Within r2SCAN+rVV10, MgZnSe2 (space group I-42d) is found to have a band gap pressure coefficient of 76.6 meV/GPa, a theoretical slope of Eg versus the natural logarithm of volume of -4.49 eV, a theoretical rate of change of the minimum vertical gap with the natural logarithm of volume of -4.49 eV and a bulk modulus −V(∂P/∂V) of 58.6 GPa.

cesium manganese(II) hexacyanoferrate(II) (Cs2MnFe(CN)6) (space group Fm-3m) was studied in DFT (r2SCAN), where its band gap pressure coefficient equals -167 meV/GPa, its theoretical slope of Eg versus the natural logarithm of volume equals 9.14 eV, its fractional change in magnetic moment per fractional change in volume equals -0.02 and its bulk modulus −V(∂P/∂V) equals 54.7 GPa.